tetragonal iridium zinc boride (Ir₂ZnB₂) (No. 139), biaxially strained by -1.2% in the (001) plane
functional: PET-OMAD-S+D3(BJ) (machine-learned potential)
remark: without LO-TO splitting
maximum zone-center phonon frequency (no LO-TO splitting): 727 1/cm

trigonal hafnium zirconium selenide (Hf₂ZrSe₆) (No. 164)
functional: SevenNet-0+D3(BJ) (machine-learned potential)
remark: without LO-TO splitting
maximum zone-center phonon frequency (no LO-TO splitting): 248 1/cm